First-principles data

Formula, Symmetry, Case, Method, Result
W5Cr3N8, P3m1, -, PBEsol+DMFT, maximum long-time d-shell magnetic moment in the paramagnetic phase 1.921 Bohr magnetons; max. instantaneous d moment 2.484 Bohr magnetons
Ag3Al, C2/m, "Cd substituting for Al, 1 in 8", DFT (PBEsol), substitution energy 0.13 eV